When In2AlAsSb2 (F222) (+1.5% biaxial strain in the (001) plane) is calculated with TPSS, the density of states within about 0.2 eV of the Fermi level is 0.420 states/eV per atom, the energy relative to the unstrained cell is 3.124 meV/atom and the mean in-plane stress, positive in tension is 1.514 GPa. We ran PET-MAD-S 1.6 (machine-learned potential) on InSc4N5 (C2/m) and found that its formation energy is -1.76 eV/atom. We ran PBE+D3(BJ) on Hg2Sb2Te5 (P-3m1) and found that its volume is 29.6 Å³/atom. We ran r2SCAN on Al5Ti (P-3m1) and found that its volume is 16.2 Å³/atom.